Calculated properties

r²SCAN gives BiCuO2 (010) [C2/m] (film thickness 5.4 Å) an EA of 3.30 eV. HSEsol gives nickel on the copper site in η-carbide-type Cu2Ti4O (substituted fraction x = 1/8) a net spin magnetic moment per cell of 9.852 μ_B and a maximum site-projected spin moment of 0.465 μ_B. vdW-DF-C09 gives IrLaSbO (100) [P4/nmm] (film thickness 10.5 Å) an electronic DOS in a window of about ±0.2 eV centered on the Fermi energy of 0.295 states/eV per atom. HSE06 predicts that the neutral phosphorus self-interstitial in Al8P5Sb3 [Amm2] (32-atom supercell, referenced to the pure elements) (remark: doubtful: it includes the strain energy of another functional's geometry) has a formation energy E_f of 2.80 eV. r2SCAN-L predicts that a neutral missing iridium atom in Ir3Cr [P63/mmc] (24-atom host supercell, Ir-rich regime) (remark: doubtful: it includes the strain energy of another functional's geometry) has a formation energy E_f of 2.06 eV. HSE06 gives Sn2GeSe3 (11-20) [P3m1] (film thickness 8.2 Å) a calculated energy gap of 1.27 eV. MS-B86bl gives ZrSnTe4 [Cmc21] (remark: doubtful: it includes the strain energy of another functional's geometry) a formation enthalpy of -0.57 eV atom⁻¹. r²SCAN predicts that a slab model of the (10-11) surface of SnAg6Mg8 (~13 Å thick, indexed on the ordered crystal's axes) has an electronic DOS in a window of about ±0.2 eV centered on the Fermi energy of 0.388 states/eV per atom. MACE-MPA-0 (machine-learned potential) gives PdPt2Si4 [R-3m] an arithmetic mean of the Voigt and Reuss shear moduli of 37.14 GPa, a Young's modulus E in the Hill approximation of 103.0 GPa, an elastic stiffness constant C11 of 171.2 GPa, an elastic stiffness constant C12 of 136.7 GPa, an elastic stiffness constant C13 of 111.3 GPa and an elastic stiffness constant C33 of 345.5 GPa. optPBE-vdW predicts that CmCl3 (0001) [P63/m] (film thickness 8.2 Å) has a magnetization M of 1.75 μ_B/atom. LDA gives hexagonal tripotassium bismuthide (0001) [P63/mmc] (film thickness 5.4 Å) an ionization energy of 1.64 eV. HSE06 predicts that Sc3SeS2 (100) [Immm] (film thickness 7.4 Å) has a calculated energy gap of 0.00 eV.